* CHCHCHCCCO adsorbate on Ru(10-11): RPBE//rev-vdW-DF2 (remark: the same calculation in rev-vdW-DF2 missed its lab check) formation energy (against CH4(g), H2O(g) and H2(g)) 8.05 eV